Calculated properties

AuLi (Pm-3m) (on the lattice of AuMg) was studied in PBE, where its density of states within about 0.2 eV of the Fermi level equals 0.222 states/eV per atom, its mean Fermi velocity equals 10.97 10⁵ m/s, its elastic constant C11 equals 17.58 GPa, its elastic constant C12 equals 22.21 GPa and its elastic constant C44 equals 22.60 GPa.